Simulation summary

Al/P co-substituted Pca2₁ Hf0.5Zr0.5O2 (Al on 6.25% of cation sites, P on 6.25% of cation sites), 0 GPa, Hf14Zr14Al2P2O64 quasirandom supercell, single configuration / r²SCAN+rVV10 / effective CN of Al 4.7 / average length of bonds to Al 1.871 angstrom / effective CN of Hf 6.4 / average length of bonds to Hf 2.116 angstrom / effective CN of Zr 6.4 / average length of bonds to Zr 2.132 angstrom
[TeO(C3H2O4)(OH)4]2- in aqueous media, octahedral, singlet, ligand bound by 1 carboxyl O; ligand, in any protonation state: malonate / B3LYP-D4/C-PCM with no outer waters / distance from the most positive H to its bonded O atom 0.975 angstrom / ZPVE 291.0 kJ/mol / CN(Te) 6
θ-TaN(0001) with a full layer of NH in the next N sites and adsorbed SF6, 1.12 intact molecules per nm² / r²SCAN+rVV10 (remark: an idealized termination; at best metastable, as a reacted form is lower in r2SCAN+rVV10) / min. nonbonded d(F···H), F in adsorbate, H in surface 2.52 angstrom / largest change in sulfur-fluorine bond length on adsorption 0.003 angstrom
amorphous mixed oxide of indium, gallium and zinc in the atomic proportions 1:4:1, Ga atom (with a share of the trapped electrons; neighbours O at 1.83 and 1.95 Å; H at 2.14 Å; nearest metal In at 2.68 Å; 2.06 Å from the defect) at an O vacancy holding one H (charge -1; as H on metal; the missing O was bonded to 3 Ga; nearest metals Ga at 1.5 Å, Ga at 2.1 Å, Ga at 2.4 Å, Ga at 3.7 Å and Ga at 3.8 Å) / r²SCAN (remark: a learned potential made the glass; metals trap two of the electrons, and in HSE06 such forms are almost never as stable as charge +1) / n_s(defect) − n_s(no defect) within the same atom's sphere 0.24